Calculated properties

| compound | case | theory | magnetic-ion contribution to the states at the poorer edge of the DMFT gap (0 if there is no gap or a wide band sets it) [%] |
|---|---|---|---|
| MnP-type vanadium arsenide | double counting: fixed, bands: pbesol, kelvin: 600 | PBEsol+DMFT at 600 K with a fixed double counting | 0.00 |